DFT results

crystal  symmetry  case  method  remark  E_surf [J m⁻²]
Co3 Ir4 Ru1(110) surface  P4/mmm, No. 123  5.6-Å-thick slab  vdW-DF-cx  doubtful: it includes the strain energy of another functional's geometry  3.78